Computed values

According to HSE06@PBE, orthorhombic SnSi5(010) (Imm2) (slab thickness 5.9 Å, H-passivated) has a conduction band minimum below the vacuum level of 2.90 eV.
According to rev-vdW-DF2, tetragonal HfO2(100) (5.4 Å thick film) has a conduction band minimum below the vacuum level of 2.61 eV. Experimentally, HfO2 (phase not stated) has an electron affinity of 2.7 eV.
At the r2SCAN level, tetragonal CsTlClI(110) (P4mm) (3.4 Å thick film) shows a conduction band minimum below the vacuum level of 1.84 eV.
According to PBEsol, monoclinic YNbO4(001) (P2/c) (5.3 Å thick film) has a conduction band minimum below the vacuum level of 3.15 eV.
At the revPBE+D3(BJ) level, a sheet of SnSSe (P21/m) (1 layer) shows a conduction band minimum below the vacuum level of 5.05 eV.
At the LDA level, a sheet of MgCl2 (Pmma) (1 layer) shows a conduction band minimum below the vacuum level of 3.40 eV.
According to PBE, alpha-CdSO4(100) (16.3 Å thick film) has a conduction band minimum below the vacuum level of 4.59 eV.
At the PBE+D4 level, AlN(10-10) (13.5 Å thick film) shows a conduction band minimum below the vacuum level of 2.85 eV. Experiment gives AlN (P63mc) an electron affinity of 1.9 eV.